Computed values

1. TlMoBr5 (#2): r2SCAN+U+rVV10 volume per atom 30.2 Å3/atom
2. SrMg2Ge (#129): r2SCAN volume per atom 26.4 Å3/atom
3. C22H30O6S2 (P-1): r2SCAN+rVV10 volume per atom 8.7 Å3/atom
4. Hf3NiPt2GaAl2 (Amm2): r2SCAN volume per atom 16.7 Å3/atom